Calculated properties

Calculations on Pb2BiSn2PTe4 [Cm] with r2SCAN meta-GGA yield a mass per unit volume of 7.24 g/cc, an energy relative to competing phases of 55 meV per atom and a cohesive energy of 2.95 eV/atom.

Calculations on AsTe3 [R-3m] with r2SCAN+rVV10 yield a mass per unit volume of 6.69 g/cc, an energy relative to competing phases of 100 meV per atom, a cohesive energy of 2.55 eV/atom and a Fermi-level density of states of 0.52 per eV per atom.

Calculations on TaMnCo6 [Fm-3m] with r2SCAN meta-GGA yield a mass per unit volume of 10.25 g/cc, an energy relative to competing phases of 184 meV per atom, a cohesive energy of 4.90 eV/atom and a Fermi-level density of states of 0.60 per eV per atom.

Calculations on HfSnN2 [R-3m] with r2SCAN+rVV10 yield a mass per unit volume of 9.73 g/cc, an energy relative to competing phases of 375 meV per atom and a cohesive energy of 5.70 eV/atom.

With r2SCAN meta-GGA, we obtain for CaGeAs2 [I-42d] a mass per unit volume of 4.25 g/cc, an energy relative to competing phases of 114 meV per atom and a cohesive energy of 3.53 eV/atom.

With optB86b-vdW, we obtain for PtGeTe [P2_13] a mass per unit volume of 10.46 g/cc and an energy relative to competing phases of 17 meV per atom.

Calculations on AgCuVO4 [Pnma] with r2SCAN+U yield a mass per unit volume of 5.68 g/cc and an energy relative to competing phases of 8 meV per atom.

With r2SCAN meta-GGA, we obtain for Bi(IO3)(SO4) [P2_1/c] a mass per unit volume of 5.56 g/cc, an energy relative to competing phases of 32 meV per atom and a cohesive energy of 3.67 eV/atom.

With r2SCAN+U+rVV10, we obtain for Nb2VO6 [P4_2/mnm] a mass per unit volume of 5.36 g/cc and an energy relative to competing phases of -20 meV per atom.

With r2SCAN meta-GGA, we obtain for Zr2Al5Si [P-4m2] a mass per unit volume of 4.24 g/cc, an energy relative to competing phases of 17 meV per atom, a cohesive energy of 4.75 eV/atom and a Fermi-level density of states of 0.20 per eV per atom.

Calculations on OsPtP4 [P21/c] with r2SCAN meta-GGA yield a mass per unit volume of 8.89 g/cc, an energy relative to competing phases of 149 meV per atom, a cohesive energy of 5.11 eV/atom and a Fermi-level density of states of 0.28 per eV per atom.

Calculations on CuAu2TaSe4 [P-42m] with r2SCAN meta-GGA yield a mass per unit volume of 7.59 g/cc, an energy relative to competing phases of 35 meV per atom and a cohesive energy of 4.05 eV/atom.